| compound | symmetry | theory | remark | conduction-band effective mass [mₑ] |
|---|---|---|---|---|
| RbMgAsBrCl₅ | P1 | r²SCAN | - | 1.65 |
| LiNa₂BN₂ | I4/mmm | TASK | - | 0.54 |
| LaFClI | R3m | LDA | doubtful | 3.62 |
| ZrAuAl | F4̄3m | LAK | - | 0.48 |
| Na₂YBiTeSe₃ | Pm | r²SCAN+D3(BJ)-ATM | doubtful | 0.29 |
| Cu₂GaBSe₄ | I4̄ | GGA-PBEsol | - | 0.10 |
| TaNb₃Co₄Si₄ | P4̄3m | LDA | - | 0.20 |
| Ba₂AgAuO₄ | C2/m | GGA-PBEsol | doubtful | 0.67 |
| Cs₂LiScCl₆ | P3̄m1 | r²SCAN-L | - | 3.39 |
| Cs₂SrZn₂S₄ | C2/m | WC | - | 0.27 |
| NaTlFe₂O₄ | C2 | GGA-PBEsol | doubtful | 6.99 |
| Cu₃Al₂GaS₆ | C2/m | r²SCAN | doubtful | 0.36 |
| CaGeIn₄O₈ | R3m | AM05 | - | 1.62 |
| Zn₂SnSe₂S₂ | C2 | r²SCAN+D3(BJ) | - | 0.22 |
| BAl6P6As | R3m | HLE16 | - | 0.23 |
| Mg₂Cd₂HgSe₅ | Imm2 | PBEsol+D3 | - | 0.11 |
| LaMnBiO₆ | P312 | MS0 | not the ground state | 0.64 |
| CaMgSe₂ | R3̄m | AM05 | - | 0.41 |
| Na₂SiSO₆ | R3 | r²SCAN | - | 0.63 |
| VZnBr₄ | C2/m | rVV10 | not the ground state | 0.32 |
| CuInSiTe₄ | I4̄ | GGA-PBEsol | - | 0.49 |
| BaMgOS | P63mc | HSE06 | - | 0.31 |
| Be₂CdZnSe₄ | P3m1 | AM05 | - | 0.16 |
| BaSrIn₄O₈ | P3̄1m | r²SCAN+D3(BJ)-ATM | - | 0.30 |
| BaSr₂O₃ | Immm | GGA-PBEsol | - | 0.59 |
| LiYSSe | R3m | HISS | - | 0.43 |
| MgHgTeSe | Cm | LDA | - | 0.08 |
| Zn2Hg2SSeTe2 | Cmm2 | TASK | - | 0.09 |
| CaAsS₃ | R3̄ | LDA | - | 0.82 |
| YAgS₂ | P4̄2₁m | r²SCAN+rVV10 | - | 0.49 |
| GaAl₂B₂As₅ | R3m | GGA-PBEsol | doubtful: the gap is so narrow that the bands may be inverted | 0.23 |
| B₄Se₄ClF₃ | Amm2 | r²SCAN+D3(BJ) | doubtful | 0.72 |